Computed values

Calculations on Ba2Pd6InSi in R-3m with r2SCAN yield a mean Bader effective charge Q_B of Ba of 1.34 e, a mean Bader effective charge Q_B of Pd of -0.64 e, a mean Bader effective charge Q_B of In of 0.33 e and a mean Bader effective charge Q_B of Si of 0.83 e.

With r2SCAN+rVV10, we obtain for Cs2Ba2US6 in C2/m a mean Bader effective charge Q_B of Cs of 0.81 e, a mean Bader effective charge Q_B of Ba of 1.47 e, a mean Bader effective charge Q_B of U of 2.21 e and a mean Bader effective charge Q_B of S of -1.13 e.